Compound	Symmetry	Case	Method	Remark	Isotropic hyperfine coupling constant of ⁵⁹Co [MHz]	⁵⁹Co anisotropic HFCC T (A_∥ = a_iso + 2T) [MHz]
rutile stannic oxide	P42/mnm	point defect Co_Sn, charge +1, spin 1, about C2v symmetry, nucleus: Co with 6 O at 1.81 to 1.99 Å, part of the defect and with the most spin	HSE06	transition-metal guests' couplings missed their lab check; the ground state is unsure; the orbital term is left out, and may be large	-72.8	-64.2
zinc-blende Si0.5Ge0.5	-	point defect Co_i, an ordered alloy, charge +1, spin 1, about Td symmetry, nucleus: Co with 4 Si at 2.45 to 2.46 Å and 6 Ge at 2.80 to 2.81 Å, part of the defect and with the most spin	PBEsol on HSE06 geometries	transition-metal guests' couplings missed their lab check; the orbital term is left out, and may be large	-91.9	0.00
aluminium nitride	-	point defect Co_Al, charge -1, spin 3/2, about C3v symmetry, nucleus: Co with 4 N at 2.02 to 2.03 Å, part of the defect and with the most spin	DD-PBE0 on HSE06 geometries	transition-metal guests' couplings missed their lab check; the orbital term is left out, and may be large	-117	-4.05
rutile germanium oxide	P42/mnm	point defect Co_Ge, charge 0, spin 1/2, about D2h symmetry, nucleus: Co with 6 O at 1.87 Å, part of the defect and with the most spin	DD-PBE0 on HSE06 geometries	transition-metal guests' couplings missed their lab check; the orbital term is left out, and may be large	-117	-149